We ran HSE on La2HgS4 (space group C2/m) and found that its computed direct gap Eg^dir is 3.08 eV, its computed Eg^SOC is 3.08 eV and its computed smallest same-k valence-to-conduction gap with SOC is 3.08 eV.

We ran r²SCAN on AcNaH2F6 (space group C2/c) and found that its nearest-neighbour H–F distance is 1.08 Å, its nearest-neighbour Na–F distance is 2.23 Å and its nearest-neighbour Ac–F distance is 2.52 Å.

We ran r2SCAN+U on V6O11F (space group C2) and found that its electronic density of states at the Fermi level N(EF) is 0.21 per eV per atom.

We ran r²SCAN on SiS2 (space group I212121) and found that its computed direct gap Eg^dir is 3.12 eV.

When TiNbFe4 intermetallic (space group F-43m) is calculated with r²SCAN, the mean Bader atomic volume of titanium is 10.5 Å^3, the mean Bader atomic volume of niobium is 15.5 Å^3 and the mean Bader atomic volume of iron is 13.6 Å^3.

When CaCu4Sb2 (space group R-3m) is calculated with r²SCAN, the reflectance at a wavelength of 450 nm is 46 %, the reflectance at a wavelength of 550 nm is 49 %, the reflectance at a wavelength of 633 nm is 48 % and the reflectance at a wavelength of 650 nm is 48 %.

When the potassium silver bismuth chloride KAg2BiCl6 (space group R3) is calculated with r2SCAN shifted to the HSE06 gap+SOC, the direct absorption edge (α = 1 μm⁻¹) is 3.09 eV, the computed offset of the absorption onset above the band gap is 0.08 eV, the direct absorption edge (α = 10 μm⁻¹) is 3.83 eV, the direct optical absorption coefficient α at λ = 589 nm is 0.00 per μm and the maximum theoretical PV efficiency for a 0.5-micrometer-thick absorber (direct absorption only) is 3.4 %.

When the vanadium antimonide V5Sb (space group Cmmm) is calculated with r²SCAN, the DOS at EF with SOC is 0.74 per eV per atom.